1. gallium phosphide (GaP), antisite phosphorus on the gallium sublattice, charge -1, spin 1/2, about C3v symmetry, nucleus: P with 3 P at 2.29 to 2.30 Å, part of the defect and with the most spin: HSE (remark: the isotropic part lacks core polarization) smallest-magnitude principal value of the ³¹P hyperfine tensor 1895 MHz, median-magnitude eigenvalue of A(³¹P) 1895 MHz, ³¹P A-tensor principal component of greatest magnitude 2196 MHz